Calculations on Ru(CH2CHCCH2)* → Ru* + CH2CHCCH2* on the Ru(10-15) surface with harmonic transition-state theory on RPBE//rev-vdW-DF2 yield a log10 of the forward rate constant in s⁻¹ (200 °C) of 3.5, a log10 of the forward rate constant in s⁻¹ (300 °C) of 5.2, a log10 of the forward rate constant in s⁻¹ (400 °C) of 6.4 and a log10 of the backward rate constant in s⁻¹ (300 °C, per site at unit coverages) of 5.9.

Calculations on the reaction MoCp(CO)2(NO)* + H* → Mo(CO)2(NO)* + CpH* on Mo(110) with harmonic transition-state theory on optB88-vdW//rev-vdW-DF2 (remark: the same calculation in rev-vdW-DF2 missed its lab check on barriers; only an estimate, as no saddle converged) yield a log10 of the forward rate constant in s⁻¹ (200 °C, per site at unit coverages) of -22.9, a log10 of the forward rate constant in s⁻¹ (300 °C, per site at unit coverages) of -16.4, a log10 of the forward rate constant in s⁻¹ (400 °C, per site at unit coverages) of -11.8 and a log10 of the backward rate constant in s⁻¹ (300 °C, per site at unit coverages) of -8.2.